{"formula": "Br6ErMgRb", "sg": "P312", "case": "gap: HSE06, wavelength: 589, thickness: 500", "xc": "r²SCAN+rVV10", "remark": "4f levels left out", "calculated Kane energy of the transition across the least direct gap [eV]": 4.68}